First-principles data

TM run on Ge1 Zr2 [No. 140] finished: volume per atom = 20 A^3/atom